Simulation summary

Calculations on tetragonal In$_{2}$BiAs [No. 122] with PBEsol yield a calculated E$_{gap}$ of 0.00 eV.
With r2SCAN+D4, we obtain for orthorhombic arsenic monosulfide [No. 60] a vacuum-level shift from one side of a freestanding layer to the other of 0.00 eV.
With r2SCAN+rVV10, we obtain for tetragonal Th$_{2}$AlC$_{2}$ [No. 139] a mass density of 9.24 g/cm^3, a signed distance to the hull of all other phases (positive above) of -18 meV atom⁻¹, a crystal binding energy relative to isolated atoms of 6.85 eV per atom and a DOS at the Fermi level of 0.34 per eV per atom.
With r2SCAN, we obtain for Fe2NiB [I-4] a heat of formation of -0.16 eV per atom.
Calculations on Fe3Ni12Ge [Im-3m] with r2SCAN yield a max. atomic moment of 3.20 μ_B, a magnetization of 1.14 T, an absolute spin polarisation at the Fermi level of 52 % and an energy of the lowest non-ferromagnetic order relative to the ferromagnetic state of 55 meV per magnetic atom.
Calculations on MgPtO3 [R-3] with G0W0 with the Bethe-Salpeter equation (from r2SCAN) yield a lowest direct excitonic transition energy from G₀W₀ and the Bethe–Salpeter equation of 3.02 eV and a calculated exciton binding energy E$_{b}$ accounted for in the optical band gap of 1.13 eV.
With r2SCAN+rVV10, we obtain for 1T-Gd$_{2}$CCl$_{2}$ [No. 164] an interlayer sliding barrier of 1.15 meV/Å² and an interlayer sliding barrier (at the harder gap if there are two) of 1.15 meV/Å².
With derived from HSE06, and from the study of self-trapping (r2SCAN, with the carrier's self-interaction removed), with any spin-orbit correction, we obtain for monoclinic barium orthotitanate [No. 14] a calculated band gap (including any spin-orbit correction) minus the self-trapped electron level depth of 3.75 eV.